| compound | symmetry | system | method | result |
|---|---|---|---|---|
| Mg2IrSi2 (magnesium iridium silicide) | P4/mbm, no. 127 | Si_{Mg}^0, 40-atom cell | r2SCAN | D(E) averaged from about 0.4 eV below to about 0.4 eV above EF 0.177 states/eV per atom |
| Sc3HfAl8 | Cm | - | GAM | D(E) averaged from about 0.4 eV below to about 0.4 eV above EF 0.472 states/eV per atom |
| S2Se4Sn2Ta | C2/m, no. 12 | atomically thin sheet, 1 layer | SG4 | WF 5.21 eV |
| hcp Li | P63/mmc | - | PBEsol | D(E) averaged from about 0.4 eV below to about 0.4 eV above EF 0.481 states/eV per atom |